Computed values

Within HISS, an O vacancy near the interface of amorphous La2O3 on amorphous HfO2 (0.4 Å into the amorphous HfO2 from interface 2, at a site bonded to 3 Hf + 1 La) (remark: one site in one model; the glass itself may hold the carrier; the same calculation in HSE06 missed its lab check) is found to have a transition level above valence band of amorphous La2O3 (0/-1) of 4.75 eV. an O vacancy with added NH near the interface of amorphous La2O3 on amorphous SiO2 (0.5 Å into the amorphous La2O3 from interface 1) was studied in HISS (remark: one site in one model; the glass itself may hold the carrier; the passivant doesn't stay bonded at the defect; includes a wider rearrangement of the stack; its depth differs with its charge; the same calculation in HSE06 missed its lab check), where its transition level above valence band of amorphous La2O3 (0/-2) equals 4.71 eV.